DFT results

| formula | symmetry | case | method | remark | result |
|---|---|---|---|---|---|
| Si | - | pair made of a substitutional Pt impurity and a H interstitial (Pt_Si–H_i), net spin 0 μB at charge +1 and 1 μB at charge 0 | DFT-r2SCAN | such energies were too low in their lab check | vertical emission energy if radiative (electron capture at charge +1) 0.49 eV; vertical photoionization energy (electron release from charge 0) 0.69 eV; vertical emission energy if radiative (hole capture at charge 0) 0.08 eV; vertical photoionization energy (hole release from charge +1) 0.29 eV |
| monoclinic HfO2 | #14 | Ir replacing Hf (Ir_Hf), in its lowest form at each charge | DD-r2SCAN | the spin is unsure; not checked against measurements | relaxation volume (charge +1, Fermi level at the valence band top) -6.0 Å³; relaxation volume (charge +1, Fermi level at the conduction band bottom) -4.7 Å³; slope of the formation energy with tensile biaxial strain in the (001) plane (charge +1, Fermi level at the valence band top) 96 meV/%; slope of the formation energy with tensile strain under uniaxial stress along [100] (charge +1, Fermi level at the valence band top) 51 meV/% |
| substitutional F impurity at a lattice site 2.5 Å beneath the (111) surface of Mo | - | F relaxes off the site | rev-vdW-DF2 | a host atom moved far off its site; metastable, as a structure with a displaced host atom lies over 1 eV lower | height of F above the clean surface's top atoms -3.22 Å; displacement of F from the lattice site 1.07 Å; distance from F to the nearest Mo 2.10 Å; Bader charge of F -0.81 e; largest displacement of a host atom 1.24 Å |
| adsorbed hydrogen atom on a ruthenium (10-15) surface already bearing 1.8 acetylacetonate groups per square nanometer | - | 1.69 nm² cell, acac: acetylacetonate | r2SCAN+rVV10//rev-vdW-DF2 | the same calculation in rev-vdW-DF2 missed its lab check on clean surfaces | formation energy (against H2(g)) -0.73 eV |
| N on O's site in amorphous Ga-Zn oxide (Ga:Zn = 5:1) | - | at an O site originally bonded to Ga at 1.87 Å, Ga at 1.93 Å, Ga at 1.95 Å, Fermi level at the conduction band minimum, against ½N2 and ½O2 | HISS | a learned potential made the glass; not checked against measurements, and a related check on crystals missed; one site in one model | formation energy (charge +1) 6.81 eV; formation energy (charge -1) 3.13 eV |
| gaseous GeH(OH)⁻ | - | doublet, anion of: hydrido(hydroxo)germanium | ωB97X-D3(BJ) | - | Ge-H distance (center to ligand) 1.638 Å; Ge-O distance 1.897 Å; H-Ge-O angle 94 degrees |
| the aqueous cleavage of the Hf-O bond of Hf(OH)3-OHf(OH)3 (a cluster model of HfO2) by water (helped by NH3) | - | 3 further explicit waters, etchant at 1 mol/L, hydrolysis | LC-ωPBE-D3(BJ)/SMD//B3LYP-D4 | this method missed its lab check; the change with temperature is unreliable; the metal has fewer neighbors than in many solids, so may react far more easily than its film; the metal may hold too few waters; ωB97M-V's barriers on metals are below measured ones; forms with a further bridge, which can be much lower, were left out | log10 of the Eyring rate per bond in s⁻¹ (80 °C, 1 mol/L of etchant) 4.1 |
| TiN | #225 | Na replacing Ti (Na_Ti), rich limits set by the pure elements or spontaneous vacancies, ignoring other compounds | RPBE on r2SCAN geometries | not checked against measurements | solution energy (Ti-rich, Na from bulk Na) 2.03 eV; solution energy (N-rich, Na from bulk Na) 0.26 eV |